Compound, Space group, Method, PCE under a 405 nm laser [%]
Mg₃WN₄, Pmn2₁, "a photovoltaic cell's simulation (drift-diffusion, with HSE06's gap and AMSET on r²SCAN's bands)", 0.00